Formula  System  Method  Remark  Result
bare amorphous Al2O3  etch step CH2F2(g) → CH2F (on 1 Al and 1 O) + F (on 1 Al) (CH2F2 breaking its C-F bond), 1.11 nm² cell  rev-vdW-DF2//r2SCAN+rVV10  not checked against measurements; one patch of a glass that a learned potential made  adsorption energy before reaction (negative if bound) -0.67 eV; reaction energy (from the separated reactants to the product) -2.55 eV
H-terminated Ge(100)-(2×1) (one H per dimer atom)  etch step (*Ge)2(*GeH)Ge(OCH3) + HF(g) → (*Ge)2GeF(OCH3) + *GeH2 (HF breaking the Ge-Ge dimer bond), 1.28 nm² surface cell  HSE06-D3(BJ)//r2SCAN+rVV10  not checked against measurements  adsorption energy before reaction (negative if bound) -0.54 eV; reaction energy (from the separated reactants to the product) -0.44 eV
OH-terminated α-cristobalite SiO$_{2}$(101) with 4.9 OH nm⁻² as single silanols  reaction Y-O-H* + InMe3 → Y-O-InMe2* + CH4 (next cycle's ligand exchange; following O-H* + YCp3 → O-Y(C5H5)2* + CpH and then O-Y(C5H5)2* + H2O → O-Y(C5H5)(OH)* + CpH and then O-Y(C5H5)(OH)* + H2O → O-Y(OH)2* + CpH; the grafted Y is bonded to three O and one OH of the surface), 1.63 nm² supercell  r2SCAN+rVV10  not checked against measurements; a surface group had already gained or lost an atom, unlike in the equation; the reference surface relaxed to a lower form; the starting fragment isn't quite the equation's  adsorption energy before reaction (negative if bound) -1.33 eV; reaction energy (from the separated reactants to the separated products) -1.13 eV; reaction energy (from the separated reactants to the separated products, at the best site found) -1.41 eV; reaction energy (from the separated reactants to the adsorbed products, before desorption) -1.26 eV; desorption energy of the gaseous product 0.13 eV
β-phase Si$_{3}$N$_{4}$(0001) at coverages of 6.0 NH$_{2}$ nm⁻² and 6.0 NH nm⁻²  reaction Al-N-H* + Ti(NMe2)4 → Al-N-Ti(NMe2)3* + HNMe2 (next cycle's ligand exchange; following N-H* + AlMe3 → N-AlMe2* + CH4 and then N-AlMe2* + NH3 → N-AlMe(NH2)* + CH4 and then N-AlMe(NH2)* + NH3 → N-Al(NH2)2* + CH4; the grafted Al is bonded to one N and two NH2 of the surface), 1.50 nm² supercell  RPBE//r2SCAN+rVV10  not checked against measurements  adsorption energy before reaction (negative if bound) 0.97 eV; reaction energy (from the separated reactants to the separated products) 0.59 eV; reaction energy (from the separated reactants to the adsorbed products, before desorption) 1.02 eV; desorption energy of the gaseous product -0.43 eV